Task: estimate the binary-encounter-Bethe (BEB) theory on Hartree-Fock orbitals with an ωB97M-V threshold result for gaseous Hf(OMe)4(OH2) (name: aquatetramethoxohafnium) (remark: not checked against measurements; Hartree-Fock's electronic state may differ from DFT's).
Answer: maximum total ionisation cross section by electron impact 23.4 Å² and E(σ_max) for electron-impact ionization 86 eV

Task: estimate the HSE06 on r²SCAN geometries result for the inversion boundary (IDB* model) with (10-10) boundary plane in InAs (No. 186) (with a periodicity of 30 Å) (remark: not checked against measurements).
Answer: calculated reference band gap, defect-free bulk 0.387 eV

Q: What does transition-state theory on RPBE//r²SCAN+rVV10 give for the reaction SiH4(g) → SiH3* + H* (dissociative adsorption; SiH3 goes to the As atom and H to the Ga atom) at two bonded surface atoms (bare Ga and bare As) on GaAs(110) clean surface (surface supercell of 1.35 nm²) (remark: r2SCAN+rVV10 missed its lab check on barriers; a lower path may exist)?
A: The log₁₀ of the rate of crossing the barrier from the gas, per free site, in s⁻¹, at p = 1 Torr and T = 400 °C is -7.0, the log₁₀ of the rate of crossing the barrier from the gas, per free site, in s⁻¹, at p = 1 Torr and T = 550 °C is -5.1 and the log₁₀ of the rate of crossing the barrier from the gas, per free site, in s⁻¹, at p = 1 Torr and T = 700 °C is -3.7.

Q: What does PBEsol ΔSCF on r²SCAN+rVV10 geometries give for a C atom (bonded to O and Cr, and to Ni of the surface; one of 2 alike) of intact adsorbed Cr(CO)6 on bare NiAl (110) substrate (θ = 1.08 nm⁻²) (remark: not checked against measurements; at best metastable, as a reacted form is lower)?
A: The XPS chemical shift of C 1s vs. C bonded to O and Cr in the free Cr(CO)6 molecule, corrected by adding the adsorbate-free surface's work function is -3.12 eV.

Q: What does scalar-relativistic MP2 give for an isolated Co⁰–Pb⁰ atom pair (lowest state identified, atoms colliding head-on, vs. initial relative kinetic energy) (remark: not checked against measurements)?
A: The turning-point distance for a collision energy of 300 eV is 0.898 angstrom.

Q: What does LAK on r²SCAN geometries give for a Ga atom (neighbours O at 1.88, 1.90, 1.98 and 2.01 Å; H at 1.67 Å; nearest metal Ga at 2.95 Å; 1.67 Å from the defect) at an O vacancy holding one H (charge -1; as H on metal; the missing O was bonded to 1 In and 3 Ga; nearest metals Ga at 1.5 Å, Ga at 2.1 Å, Ga at 2.1 Å, In at 2.3 Å and In at 3.5 Å) in amorphous In-Ga-O with In:Ga = 1:5 (remark: such values missed their lab check; a learned potential made the glass; metals trap two of the electrons, and in HSE06 such forms are almost never as stable as charge +1)?
A: The ⁷¹Ga C_Q is 17.1 MHz and the EFG asymmetry parameter η is 0.22.

Task: estimate the r²SCAN-D4//ωB97X-D3(BJ) result for the initial complex formed between InCl3 and HI in the gas phase before protolytic cleavage to InCl2I and HCl (singlet state) (remark: not checked against measurements).
Answer: 298 K enthalpy referenced to the isolated reactants -34.3 kJ/mol

Task: estimate the r²SCAN result for an O atom (bonded to 3 Zn; 2.98 Å from the defect) at an O vacancy (charge 0; the missing O was bonded to 1 In, 1 Ga and 1 Zn; nearest metals Ga at 1.5 Å, Zn at 1.7 Å, In at 2.3 Å, Zn at 3.0 Å and Zn at 3.2 Å) in amorphous InGaZnO4 of low density (5.24 g/cm³) (remark: such values missed their lab check; a learned potential made the glass; the structure isn't a minimum in HSE06; the sign means little, as η is near 1).
Answer: ¹⁷O C_Q 3.19 MHz and EFG asymmetry parameter η 0.97

Task: estimate the optB88-vdW//rev-vdW-DF2 result for a (210)-oriented surface of HfSi (No. 62) (outer planes as cut: Hf2/Hf2/Si2/Si2 at depths of 0.0/0.5/0.7/2.4 Å, axes: 6.9 × 3.8 × 5.2 Å) (remark: not checked against measurements).
Answer: work function φ 3.72 eV

Task: estimate the RPBE//rev-vdW-DF2 result for the reaction MoH2Cp2* → MoHCp2* + H* on Si-terminated tetragonal MoSi2(112).
Answer: forward barrier Ea,fwd, referenced to the adsorbed reactant 0.55 eV and transition-state level on the energy profile, with the gas-phase reactant as zero 0.45 eV

Task: estimate the optB88-vdW//rev-vdW-DF2 result for the ruthenium (10-11) surface with adsorbed SiH3 (A = 0.93 nm²) (remark: at best metastable in rev-vdW-DF2).
Answer: average formation energy per adsorbed species at 1.1 per square nanometre, relative to SiH4 and H2 in the gas phase -2.40 eV, average formation energy per adsorbed species at 2.2 per square nanometre, relative to SiH4 and H2 in the gas phase -2.35 eV, average formation energy per adsorbed species at 3.2 per square nanometre, relative to SiH4 and H2 in the gas phase -2.29 eV, average formation energy per adsorbed species at 4.3 per square nanometre, relative to SiH4 and H2 in the gas phase -2.24 eV, average formation energy per adsorbed species at 5.4 per square nanometre, relative to SiH4 and H2 in the gas phase -2.07 eV and average formation energy per adsorbed species at 6.5 per square nanometre, relative to SiH4 and H2 in the gas phase -1.62 eV

Task: estimate the LDA result for wurtzite Al0.67Sc0.33N containing 4.17 at.% boron relative to total cations (σ = 0, single SQS configuration, Al30Sc16B2N48) (remark: the same calculation in r2SCAN+rVV10 missed its lab check).
Answer: electromechanical coupling factor kt² 27.4 %

Q: What does PBEsol give for Al at the coincidence interface of Mo(110) with Ti-terminated TiN(111) (one solute atom per 0.98 nm², matched at 14:13 surface cells, rotated by 0.8°, TiN strained by 0.2% and -2.7%) (remark: the same calculation in r2SCAN missed its lab check; an idealized interface, with no sites tried inside the TiN)?
A: The change in Griffith work of interfacial separation per solute atom (Rice-Wang, negative if embrittling), solute on the molybdenum fracture surface is -0.65 eV.

Q: What does r²SCAN give for oxygen vacancy (V_O) close to the interface between amorphous Al2O3 and amorphous InGaZnO4 (1.2 Å from interface 1 in a-Al2O3, coordinated by 2 Al and 1 Ga) (remark: one site in one model; shallow levels aren't counted; includes a wider rearrangement of the stack; a lower structure may be missing)?
A: The only stable charge state within the gap of amorphous InGaZnO4 is 2 e.

Task: estimate the r²SCAN+rVV10 result for the reaction SiH3CH3(g) → SiH3* + CH3* (dissociative adsorption) at neighbouring atoms of two dimers in one row (bare Ge and bare Ge) on otherwise H-covered Si(001)-2×1 (2.36 nm² cell) (remark: not checked against measurements).
Answer: E_ads of the unreacted molecule (negative = bound) -0.41 eV and energy change on going from the separated reactants to the product -1.89 eV

Task: estimate the B2GP-PLYP-D3(BJ)//ωB97X-D3(BJ) result for the gas-phase dissociative electron attachment e⁻ + PGMEA → CH3OCH2CH(CH3)OCO⁻ + CH3 (parent molecule: 1-methoxy-2-propyl acetate) (remark: not checked against measurements).
Answer: reaction threshold energy from thermochemistry at 0 K 2.53 eV

Q: What does rev-vdW-DF2 give for the CoSi(100) slab with one C atom substituted at the Si site 4.4 Å below its Co/Si-terminated surface (remark: this method missed its lab check on pure metals; the clean slab may be magnetic)?
A: The substitution energy of C for Si (C referenced to gas-phase CH4 minus 2 H2, Si to solid Si) is 4.70 eV.

Q: What does harmonic transition-state theory on rev-vdW-DF2 give for the reaction Ti(NH3)(Cp)* → Ti(NH2)(Cp)* + H* on N/Ti-terminated TiN(100) (remark: this method missed its lab check on barriers)?
A: The log10 kf(200 °C) in s⁻¹ is 9.6, the log10 kf(300 °C) in s⁻¹ is 10.0, the log10 kf(400 °C) in s⁻¹ is 10.3 and the base-10 logarithm of the per-site reverse rate constant in s⁻¹ at 300 °C and unit coverages is 3.1.

Q: What does LAK on r²SCAN geometries give for an O atom (bonded to 3 In and 1 Zn; 3.45 Å from the defect) at interstitial H (charge -1; as a hydroxyl; nearest metals In at 2.6 Å, In at 2.8 Å, Zn at 2.8 Å, In at 2.9 Å and Zn at 3.0 Å) in amorphous InGaZnO_x (In/Ga/Zn molar ratio 4/2/3) (remark: such values missed their lab check; a learned potential made the glass; it may ionize in a larger cell; metals trap two of the electrons, and in HSE06 such forms are almost never as stable as charge +1)?
A: The ¹⁷O C_Q is -1.60 MHz.

Task: estimate the B3LYP-D4/C-PCM result for the wet-etch step in which H3PO4 in water breaks the In-N bond of the InN cluster model InCl2(H2O)-NH2 (3 added explicit waters, c(etchant) = 1 mol/L, via initial addition of the new group to the metal) (remark: this method missed its lab check; the metal has fewer neighbors than in many solids, so may react far more easily than its film; the metal may hold too few waters; ωB97M-V's barriers on metals are below measured ones).
Answer: Gibbs energy change at 25 °C on going from the structure at the foot of the ωB97M-V barrier to the one at its top 64.0 kJ/mol

Task: estimate the transition-state theory on rev-vdW-DF2//r²SCAN+rVV10 result for the ligand transfer F* + NbCl5 → Cl* + NbFCl4, which hands Cl to the added Al atom (originally bonded to 5 F) on α-AlF3(01-12) carrying one AlF3 adspecies (cell area 1.92 nm²) (remark: r2SCAN+rVV10 missed its lab check on barriers; a higher saddle may lie on the way; a lower path may exist; the barrier may be largely the molecule's release from another site; the products lie above the transition state).
Answer: log10 of the rate per vacant site in s⁻¹ for barrier crossing from the gas phase, 1 Torr and 350 °C 0.0, log10 of the rate constant (s⁻¹) from the adsorbed state at 150 °C -3.8, log10 of the rate constant (s⁻¹) from the adsorbed state at 250 °C -0.6 and log10 of the rate constant (s⁻¹) from the adsorbed state at 350 °C 1.6

Task: estimate the PBEsol ΔSCF on r²SCAN+rVV10 geometries result for a Ga atom (bonded to 3 C, and to 3 Mo of the surface) of intact adsorbed GaEt3 on bare Mo(110) (coverage 0.89 per nm²) (remark: not checked against measurements; at best metastable, as a reacted form is lower).
Answer: core-level Ga 2p3/2 binding-energy shift (relative to Ga bonded to 3 C in gaseous GaEt3, after adding the adsorbate-free surface's work function) -1.97 eV

Q: What does r²SCAN-D4//ωB97X-D3(BJ) give for the gas-phase ion-pair formation e⁻ + Y(iPr-fmd) → Y⁺ + iPr-fmd⁻ + e⁻ (iPr-fmd: N,N'-diisopropylformamidinato) (remark: not checked against measurements; a ground state's spin is unsure)?
A: The reaction threshold energy from thermochemistry at 0 K is 8.61 eV.

Task: estimate the RPBE//r²SCAN+rVV10 result for the reaction SiHCl3(g) → SiCl3* + H* (dissociative adsorption) at two neighbouring atoms of a step's edge (bare Si and bare Si) on 4H-polytype SiC, (000-1) surface with bilayer steps, remaining dangling bonds terminated by H (surface supercell of 2.62 nm²) (remark: r2SCAN+rVV10 missed its lab check on barriers; a barrierless path may exist; a spin crossing wasn't calculated; a structure isn't fully relaxed; its electronic state is in doubt).
Answer: energy barrier measured from the adsorbed state 0.11 eV, apparent activation energy (TS relative to the separated reactants) 0.26 eV, energy barrier of the reverse step 2.32 eV and overall reaction barrier, maximum energy rise from any state to a subsequent state 0.26 eV